First-principles data

1. InIrCl₆ (C2): r²SCAN+rVV10 electron mass within layers 4.1 m_e, electron density of states mass 5.2 m_e, effective density of conduction states at 300 K 3e+20 per cm³, distance to the next conduction band 0.13 eV, hole mass 2.4 m_e, hole mass within layers 2.4 m_e